{"compound": "AlAuTe", "space_group": "C2/m", "system": "at 600 kelvin", "method": "r2SCAN+rVV10", "median speed (heat carriers along the best direction) [km/s]": 1.3, "median lifetime (heat carriers along the best direction) [ps]": 8.0}